First-principles data

NiCoHfSi3 (R3m) | DFT-LDA | density of states within about 0.2 eV of the Fermi level: 0.357 states/eV per atom
Ga5Sr (P6/mmm) | HSE06 hybrid DFT (remark: doubtful: it includes the strain energy of another functional's geometry) | formation energy: -0.25 eV/atom